1. V_Ga + 2H complex near the amorphous Al2O3/amorphous InGaZnO4 interface, 2.2 Å into the amorphous InGaZnO4 from interface 1: HSE06 hybrid DFT (remark: one site in one model; a broken-symmetry spin state; this method missed its lab check) isotropic O-17 hyperfine coupling constant of the atom with the largest spin density, charge state +4 -79.5 MHz
2. Sc_Hf near the a-HfO2/a-InGaZn4O7 interface, 0.7 Å into the amorphous HfO2 from interface 1, at a site bonded to 5 O: HSE06 hybrid DFT (remark: one site in one model; this method missed its lab check) isotropic O-17 hyperfine coupling constant of the atom with the largest spin density, charge state 0 -42.0 MHz
3. O_i near the Al2O3/GaN(0001) interface, 3.8 Å into the amorphous Al2O3 from interface 1, the Ga face, (0001), of GaN against Al2O3, bonded to 2 Al + 1 Ga at charge 0, bonded to 2 Al + 1 Ga at charge -2: HSE06 hybrid DFT (remark: one site in one model; the defect moves or rebonds away from this site; this method missed its lab check) isotropic O-17 hyperfine coupling constant of the atom with the largest spin density, charge state -1 -84.4 MHz
4. interstitial O near the interface of amorphous SiO2 on amorphous InGaZnO4 (model 2), 4.0 Å into the amorphous InGaZnO4 from interface 2, bonded to 2 In + 1 Zn at charge +1, bonded to 2 In + 1 Zn at charge -2: HSE06 hybrid DFT (remark: one site in one model; the defect moves or rebonds away from this site; its depth differs with its charge; this method missed its lab check) isotropic O-17 hyperfine coupling constant of the atom with the largest spin density, charge state -1 -80.8 MHz
5. O interstitial near the o-HfO2(100)/a-SiO2 interface, 0.1 Å into the orthorhombic HfO2 from interface 1, bonded to 1 Hf + 1 O at charge +1, bonded to 1 Hf + 1 Si at charge -2: HSE06 hybrid DFT (remark: one site in one model; this method missed its lab check) isotropic O-17 hyperfine coupling constant of the atom with the largest spin density, charge state -1 -42.9 MHz
6. near-interfacial O_i defect in an a-ZrO2/a-SiO2 stack, 0.8 Å into the amorphous ZrO2 from interface 1, bonded to 2 O at charge +2, bonded to 3 Zr at charge -2: HSE06 hybrid DFT (remark: one site in one model; its depth differs with its charge; this method missed its lab check) isotropic O-17 hyperfine coupling constant of the atom with the largest spin density, charge state +1 -55.5 MHz